First-principles data

compound & space group & functional & remark & formation energy [eV per atom] \\
\hline
Sn$_2$Se$_3$S & C2 & PET-OMat-S+D3(BJ) (machine-learned potential) & doubtful: it relaxed to a cell whose proportions differ from the given one's by over 8% & -0.33 \\